formula & system & theory & remark & net per-cycle Ru growth at 400 °C [atoms/nm²] \\
\hline
EtCpRu(DMPD)/O2/H2 thermal ALD of Ru on Ru(10-15) & doses: 10 Pa for 2 s then 100 Pa for 10 s then 100 Pa for 10 s, with 5 s purges, dmpd: 2,4-dimethylpentadienyl & a mean-field microkinetic model on RPBE//rev-vdW-DF2 (worse than guessing on published processes) & this model missed its lab check; every site acts as a step edge in the model; the precursor already loosens a ligand as it lands; the model has no sink for the precursor's carbon, so any that stays limits growth; etching; that may be false, as this functional puts deposition too far uphill; the outcome rests on a by-product's vapour pressure, which is very unsure; etching may be this functional's error & -22000 \\